DFT results

1. AuSi (space group Cmcm): DFT (PBEsol) net magnetic moment μ 0.00 μB/atom